DFT results

1. CsFeHfF7 (No. 63): r2SCAN meta-GGA magnetic moment 0.40 μ_B/atom
2. Pb2HfRuO6 (No. 123), pressure: 9 GPa: DFT (PBE) magnetic moment 0.15 μ_B/atom
3. CuCoPtNi (No. 47), -0.75% (100) biaxial strain: DFT (PBEsol) magnetic moment 0.65 μ_B/atom
4. wakefieldite (yttrium vanadate): r2SCAN meta-GGA magnetic moment 0.00 μ_B/atom
5. LaGdCuO4 (No. 63): r2SCAN meta-GGA magnetic moment 1.00 μ_B/atom
6. fcc elemental iron (No. 225): r2SCAN meta-GGA (remark: not the ground state) magnetic moment 2.83 μ_B/atom; vs experiment: Fe (fcc, Fm-3m): saturation moment per atom = 2.5 μB (film, metastable fcc, epitaxial, high-spin, lattice constant 3.65 A)
7. NiSnO2Cl2, 2D form, uniaxially strained by -0.75% along a shortest lattice vector: DFT-LDA magnetic moment 0.33 μ_B/atom
8. Li4Ag2CoO4 (No. 137): PBE+U magnetic moment 0.27 μ_B/atom